Calculated properties

DD-r2SCAN predicts that the F–vacancy complex (FO–VGa) in monoclinic Ga2O3 (Ga site: 4-fold O coordination, mean distance 1.84 Å, O site: 3-fold Ga coordination, mean distance 1.91 Å, net moment 1 μB (q = -1) and 0 μB (q = -2), metastable geometry for q = -1) (remark: the host also self-traps holes; from an extrapolated curve; such barriers missed their lab check, and real ones can be far lower) has a classical barrier for hole capture at charge state -2 (configuration-coordinate diagram) of 0.23 eV. PBEsol on r2SCAN+rVV10 geometries predicts that a free-standing (001) film of 6 cation layers cut from polar orthorhombic (Pca21) HfO2 (polar axis c, 1×2 cell, with 2 × (OH⁻ added on the positive face and H⁺ added on the negative face), doped with 1 Y for Hf and 1 interstitial H per 52 Å² cell, dopants in the middle layers) (remark: not checked against measurements; includes a rearrangement of a face) has an Y solution energy with bixbyite Y2O3 and H2O as sources and monoclinic HfO2 as sink of -0.308 eV per Y. r2SCAN-D4/SMD//B3LYP-D4 with 12 explicit outer waters predicts that the binding of the C2H3O2⁻ anion to [Co(C2H3O2)(H2O)5]²⁺ yielding [Co(C2H3O2)2(H2O)4]⁺ + H2O in water (ligand, in any protonation state: acetate) (remark: the same calculation in ωB97M-V/SMD missed its lab check; the method's mean absolute error on like measurements is 2.9 log units) has a common logarithm of the equilibrium binding constant at 25 °C of 5.3. rev-vdW-DF2 gives an ordered monolayer of the carboxylic acid C9H18O2 (R-COOH → RCOO* + ½ H2, R = octyl) on Ni(111) (clean surface) (grafting density 3.85 molecules/nm², 1 per simulation cell) (remark: this kind of calculation missed its lab check; such tilts were far too large) a polar angle of the tail axis measured from the substrate normal of 46 deg. HSE06 predicts that the S–Zr complex (SO–ZrSi) in alpha-quartz O2Si (charge +1, spin 1/2, about C1 symmetry, nucleus: S with 1 Si at 2.13 Å and 1 Zr at 2.75 Å, part of the defect and with the most spin) has a ³³S nuclear quadrupole coupling constant of -39.7 MHz, an EFG asymmetry (V_xx − V_yy)/V_zz of 0.77, a spin-up minus spin-down electron count in the atom's Voronoi cell of 0.873 electrons, a s contribution to the site's PAW-sphere spin magnetisation of 0.017 electrons, a p-orbital spin population in the atom's PAW sphere of 0.523 electrons and a d-orbital spin population in the atom's PAW sphere of 0.001 electrons. DD-PBE0 on HSE06 geometries predicts that the Y–vacancy complex (YLa–VO) in hexagonal La2O3 (P-3m1) (charge +1, spin 1/2, on the O site with 6 La at a mean 2.73 Å, about Cs symmetry, nucleus: La with 7 O at 2.35 to 2.75 Å, 3.82 Å from the atom with the most spin) has a spin-up minus spin-down electron count in the atom's Voronoi cell of 0.001 electrons. PBEsol on rescaled r2SCAN geometries gives decohesion between adjacent (111) planes in O3SrTi (Pm-3m) (cubic perovskite structure, cleavage dividing the atoms of one atomic plane between the two halves, O-terminated on one surface and SrO-terminated on the other) (remark: not checked against measurements; in r2SCAN the structure is unstable, or nearly so, even before it's strained; this cut was chosen for its relaxed work, and a flat one may break fewer bonds) a maximum traction under rigid separation (estimated at the r2SCAN peak-traction opening) of 33.8 GPa. HSE06 gives Al on Mg's site next to a vacancy of Mg in MgO (Fm-3m) (charge 0, spin 1/2, about Cs symmetry, nucleus: Al with 6 O at 1.91 to 2.06 Å, part of the defect, 3.58 Å from the atom with the most spin) (remark: HSE06, which gave the structure, may spread the hole too far; its structure isn't quite that of the measured centre; the isotropic part lacks core polarization) a smallest-magnitude principal value of the ²⁷Al hyperfine tensor of -0.23 MHz, a ²⁷Al principal hyperfine constant A_ii (middle in magnitude) of -1.32 MHz and a largest-magnitude principal value of the ²⁷Al hyperfine tensor of -1.34 MHz.